[r²SCAN] Na4Li7Cu3SiTe9 (C2221), (710) surface: surface energy γ = 0.3 J/m^2